DFT results

[HSE06] Li2GeMoN4 in I-4, -1% biaxial strain in the (001) plane: theoretical energy band gap = 2.8 eV
[HSE06] trigonal Hf3Pt2SSe9 in P3m1, #156: theoretical energy band gap = 0.8 eV
[HSE06+D3(BJ)] monoclinic H4S3SeSr2 in Cm, #8, -3% strain along the [001] axis, no transverse cell relaxation: theoretical energy band gap = 4.1 eV
[HSE06] monoclinic Cs4H4S3Te in Cm, #8: theoretical energy band gap = 2.3 eV